Q: What does rev-vdW-DF2//r²SCAN+rVV10 give for the reaction Co* + Cl* + CH3OH(g) → Co(OCH3)* + HCl(g) at a top Co atom (originally bonded to 5 Cl) on (10-14) CoCl2 (lateral cell area of 1.49 nm²) (remark: not checked against measurements)?
A: The ligand uptake energy (negative = exothermic) is 0.45 eV.

Task: estimate the r²SCAN+rVV10//rev-vdW-DF2 result for OCFO adsorbed on the Cu (111) facet (remark: the same calculation in rev-vdW-DF2 missed its lab check).
Answer: energy of formation from H2O(g), CH4(g), HF(g) and H2(g) 1.75 eV

Task: estimate the r²SCAN with HSE06 band edges result for a substitutional Nb impurity in germanium-I (remark: an unsure finite-size correction; a charge may not be stable; unreliable, as a larger cell changes the relaxation energy greatly; this method missed its lab check on levels).
Answer: average phonon energy for hole capture in charge state -1 17 meV

Q: What does scalar-relativistic r²SCAN give for an isolated pair of neutral Zr and Cs atoms (lowest electronic state found, relative to the separate atoms) (remark: not checked against measurements; r2SCAN's free Zr atom has a configuration that isn't the lowest in CCSD(T))?
A: The E_int at R = 1.1 Å is 189.5 eV, the E_int at R = 1.2 Å is 131.3 eV, the E_int at R = 1.3 Å is 91.54 eV, the E_int at R = 1.4 Å is 63.44 eV, the E_int at R = 1.5 Å is 44.03 eV and the E_int at R = 1.6 Å is 30.55 eV.

Task: estimate the LAK on r²SCAN geometries result for an O atom (bonded to 3 In and 1 Zn at 1.97 to 2.27 Å) in amorphous 2:1:1 indium-gallium-zinc oxide (quenched sample no. 5, free of defects) (remark: such values missed their lab check; a learned potential made the glass).
Answer: ¹⁷O C_Q -2.21 MHz

Task: estimate the PBE0-D3(BJ) result for the gas-phase reaction SiH2(NEt2)2 + HF → SiH2F(NEt2) + HNEt2 (remark: not checked against measurements; the barrier from the reactants' complex may be much higher).
Answer: enthalpy of activation, ΔH‡, at T = 298 K for a single step, with separated reactants as the zero of enthalpy 2.4 kJ mol⁻¹ and activation entropy at 298 K and 1 bar for a single step, relative to separated reactants -158 J/(mol K)

Task: estimate the r²SCAN result for 3C-SiC (F-43m) with Bi on 6.25% of the Si sites (3.0×10²¹ cm⁻³) (periodic array of neutral dopants, at the undoped r2SCAN lattice) (remark: not checked against measurements).
Answer: mean Δa/a0 (free cell) 1.265 %, Δa/a per unit doping concentration 4.18 Å^3 and calculated shift in band-gap energy when only the dopants' lattice strain is included 0.025 eV

Q: What does r²SCAN give for an O atom (bonded to 2 In and 2 Ga; 3.16 Å from the defect) at an O vacancy holding one H (charge -1; as H on metal; the missing O was bonded to 2 In and 1 Ga; nearest metals Zn at 1.7 Å, In at 2.0 Å, In at 2.5 Å, Zn at 3.0 Å and Ga at 3.5 Å) in amorphous InGaZnO4 (cooled at 270 K/ps) (remark: such values missed their lab check; a learned potential made the glass; it may ionize in a larger cell; metals trap two of the electrons, and in HSE06 such forms are almost never as stable as charge +1)?
A: The ¹⁷O C_Q is 3.40 MHz and the EFG tensor asymmetry is 0.58.